DD-PBE0 on HSE06 geometries gives Ga on Al's site next to S on N's site in wurtzite AlN (P63mc) (charge 0, spin 1/2, about Cs symmetry, nucleus: Al with 4 N at 1.86 to 1.91 Å, 3.31 Å from the atom with the most spin) a quadrupole coupling eQVzz/h of ²⁷Al of -3.09 MHz and a net spin on the atom (in its Voronoi cell) of 0.012 electrons.
HSE06 gives mercury at the aluminum position in alpha-Al2O3 (R-3c, No. 167) (charge +1, spin 1, about C3 symmetry, nucleus: Al with 6 O at 1.84 to 1.98 Å, 3.27 Å from the atom with the most spin, mean of 3 alike) a quadrupole coupling eQVzz/h of ²⁷Al of 2.63 MHz, a field-gradient asymmetry η of 0.66, a net spin on the atom (in its Voronoi cell) of -0.001 electrons, a net s spin on the atom (in its PAW sphere) of -0.001 electrons and a net p spin on the atom (in its PAW sphere) of -0.001 electrons.
r2SCAN on HSE06 geometries predicts that Al on Zr's site next to Ga on Zr's site in monoclinic ZrO2 (P21/c) (charge -1, spin 1/2, about C1 symmetry, nucleus: Al with 6 O at 1.88 to 2.04 Å, part of the defect, 1.94 Å from the atom with the most spin) (remark: this charge is never the stable one) has a quadrupole coupling eQVzz/h of ²⁷Al of 3.58 MHz and a net spin on the atom (in its Voronoi cell) of -0.008 electrons.
PBEsol on HSE06 geometries gives Al on Si's site next to Al on Si's site in ZrSiO4 (I41/amd) (charge -1, spin 1/2, about Cs symmetry, nucleus: Al with 4 O at 1.73 Å, part of the defect, 3.3 Å from the atom with the most spin) (remark: this charge is never the stable one) a quadrupole coupling eQVzz/h of ²⁷Al of -9.48 MHz and a net spin on the atom (in its Voronoi cell) of -0.002 electrons.